{"compound": "Ge(100)-(2×1)-H with singly H-terminated dimer atoms", "system": "reaction Ge-H* + MgCp2 → Ge-Mg(C5H5)* + CpH (ligand exchange on a hydrogen-ended surface), surface supercell of 1.28 nm²", "method": "transition-state theory on HSE06-D3(BJ)//r2SCAN+rVV10", "remark": "not checked against measurements", "log10[k(100 °C)/s⁻¹], starting from the adsorbed state": -0.8, "log10[k(200 °C)/s⁻¹], starting from the adsorbed state": 2.1, "log10[k(300 °C)/s⁻¹], starting from the adsorbed state": 4.0, "log10[k(400 °C)/s⁻¹], starting from the adsorbed state": 5.4}
{"compound": "hydroxylated α-cristobalite SiO2(101) with 4.9 single silanols per nm²", "system": "reaction O-WCl4* + H2O + H2O → O-WCl3(OH)* + HCl + H2O (co-reactant's ligand exchange; following O-H* + WCl5 → O-WCl4* + HCl; the grafted W is bonded to one O and one OH of the surface), surface supercell of 1.63 nm²", "method": "transition-state theory on RPBE//r2SCAN+rVV10", "remark": "r2SCAN+rVV10 missed its lab check on barriers; a higher saddle may lie on the way; a lower path may exist; the products lie above the transition state; the saddle may be that of another motion", "log10[k(100 °C)/s⁻¹], starting from the adsorbed state": -1.0, "log10[k(200 °C)/s⁻¹], starting from the adsorbed state": 2.4, "log10[k(300 °C)/s⁻¹], starting from the adsorbed state": 4.7, "log10[k(400 °C)/s⁻¹], starting from the adsorbed state": 6.3}
{"compound": "Si0.5Ge0.5(100)-(2×1), with one H on each dimer atom", "system": "reaction Si-H* + AlCl3 → Si-AlCl2* + HCl (ligand exchange on a hydrogen-ended surface), 1.22 nm² cell", "method": "transition-state theory on HSE06-D3(BJ)//r2SCAN+rVV10", "remark": "not checked against measurements; one random arrangement of the alloy; the products lie above the transition state", "log10[k(400 °C)/s⁻¹], starting from the adsorbed state": 3.0}
{"compound": "(0001)-oriented beta-Si3N4 with surface concentrations of 6.0 NH2/nm2 and 6.0 NH/nm2", "system": "reaction N-Ti(NMe2)3* + NH3 + NH3 → N-Ti(NH2)(NMe2)2* + HNMe2 + NH3 (co-reactant's ligand exchange; following N-H* + Ti(NMe2)4 → N-Ti(NMe2)3* + HNMe2; the grafted Ti is bonded to one NH of the surface), simulation cell of area 1.50 nm²", "method": "transition-state theory on rev-vdW-DF2//r2SCAN+rVV10", "remark": "r2SCAN+rVV10 missed its lab check on barriers", "base-10 log of the elementary-step rate constant, in s⁻¹, from the adsorbed initial state at 100 °C": 0.3, "base-10 log of the elementary-step rate constant, in s⁻¹, from the adsorbed initial state at 200 °C": 2.5, "base-10 log of the elementary-step rate constant, in s⁻¹, from the adsorbed initial state at 300 °C": 4.0, "base-10 log of the elementary-step rate constant, in s⁻¹, from the adsorbed initial state at 400 °C": 5.1}